GaAs₁₋ₓSbₓ (x = 0.5)/AlAs₁₋ₓSbₓ (x = 0.875) heterostructure on a (001) InAs substrate by HSE06+SOC → ΔEc (AlAs₀.₁₂₅Sb₀.₈₇₅ relative to GaAs₀.₅Sb₀.₅) 0.829 eV, ΔEv (GaAs₀.₅Sb₀.₅ relative to AlAs₀.₁₂₅Sb₀.₈₇₅) 0.369 eV, calculated bandgap of GaAs₀.₅Sb₀.₅ 0.299 eV, calculated bandgap of AlAs₀.₁₂₅Sb₀.₈₇₅ 1.50 eV
P63/mmc Ti2InN(0001) on Fd-3m Si(100) by r²SCAN+rVV10 with HSE06 band edges (remark: this method failed a lab check: a barrier's change between two metals on one substrate) → φBn 0.543 eV, φBp 0.573 eV
Mn4FeCo3 (space group Immm), (010) surface by r2SCAN meta-GGA → specific surface energy 2.31 J/m^2
fcc Pd (111)/rhombohedral LiRhO₂ (0001) junction by r²SCAN+rVV10 → minimum distance across the interface d_min 2.45 Å, interface dipole 2.76 eV
hexagonal Zr (101̄1)/rutile RuO₂ (110) junction by r²SCAN+rVV10 → work of separation W_sep 6.82 J/m^2, minimum distance across the interface d_min 2.01 Å, junction contact potential -1.69 eV
hexagonal NbSe₂ (0001)/Ruddlesden-Popper Ba₂ZrS₄ (001) junction by r²SCAN+rVV10 (remark: this method failed a lab check: work of separation) → work of separation W_sep 0.427 J/m^2
Pm-3m ThRh3(100) on Fm-3m CrN(100) by r²SCAN+rVV10 → minimum distance across the interface d_min 2.04 Å, interface dipole 1.32 eV
CsCl-type NdZn (111)/trigonal BaMg₂P₂ (0001) junction by r²SCAN+rVV10 (remark: this method failed a lab check: work of separation) → work of separation W_sep 1.32 J/m^2
CuPd(110) on Sr-ended SrHfO3(101) (orthorhombic perovskite structure) by r²SCAN+rVV10 with HSE06 band edges → φBn 3.22 eV
monolayer GeI₂ stacked on monolayer MoS₂ by r²SCAN+rVV10 with HSE06 band edges (remark: this method failed a lab check: barrier for holes) → ΔEv (MoS₂ relative to GeI₂) 0.0322 eV
Ta₂Hf₃Ge₃ (space group P6₃/mcm, #193), (213̄0)-oriented surface by r²SCAN+rVV10 → specific surface energy 2.57 J/m^2
Ga₅Zr₃ (space group Cmcm, #63), (111)-oriented surface by r2SCAN meta-GGA → specific surface energy 1.40 J/m^2